DFT results

Zr6Ba2BCl17 (I4/m, #87) by r2SCAN+rVV10 → energy separation between the two highest valence bands 0.00 eV
C11H18O3 (P21) by r2SCAN+rVV10 → energy separation between the two highest valence bands 0.02 eV
Co4ZnMgS8 (F-43m, #216) by DFT (r2SCAN) → energy separation between the two highest valence bands 0.00 eV
KSb3O4Cl2 (Amm2, #38) by DFT (r2SCAN) → energy separation between the two highest valence bands 0.24 eV
PdAgCsBr6 (P312, #149) by r2SCAN+rVV10 → energy separation between the two highest valence bands 0.00 eV
TiCdSiO5 (C2/c, #15) by DFT (r2SCAN) → energy separation between the two highest valence bands 0.06 eV
Ca4PrO10B3 (Cm, #8) by DFT (r2SCAN) → energy separation between the two highest valence bands 0.18 eV
NH4La(C2O4)2 (P2_1/c, #14) by r2SCAN+rVV10 → energy separation between the two highest valence bands 0.00 eV